V₂TiNaO₆ in Cm was studied in GGA-PBEsol, where its mean distance from the Na site to its 6 nearest neighbours equals 2.396 Å. CrNaO₂ in C2/m was studied in GGA-PBE, where its mean distance from the Na site to its 6 nearest neighbours equals 2.370 Å. Within GGA-PBE, SnNa₂MgSe₄ in C2/m is found to have a mean distance from the Na site to its 6 nearest neighbours of 3.042 Å. AgNaCs₂F₆ in Fm3̄m was studied in r²SCAN (remark: doubtful), where its mean distance from the Na site to its 6 nearest neighbours equals 2.314 Å. NaSbSe₂ in P2/c was studied in GGA-PBE, where its mean distance from the Na site to its 6 nearest neighbours equals 3.085 Å. TaLa₂NaO₆ in P2₁/c was studied in GGA-PBEsol, where its mean distance from the Na site to its 6 nearest neighbours equals 2.345 Å.